Within r2SCAN+rVV10, SrLaAgTeS2 (Cmcm) is found to have a nearest neighbours (Ag–S) of 2.53 Å, a nearest neighbours (Ag–Te) of 2.76 Å, a nearest neighbours (La–S) of 2.91 Å and a nearest neighbours (Sr–S) of 3.11 Å.

Within r2SCAN meta-GGA, Cs3KZn2Sn2 (Pm) is found to have a nearest neighbours (Zn–Sn) of 2.57 Å, a nearest neighbours (Cs–Zn) of 3.86 Å, a nearest neighbours (K–Zn) of 3.86 Å and a nearest neighbours (Cs–Sn) of 3.87 Å.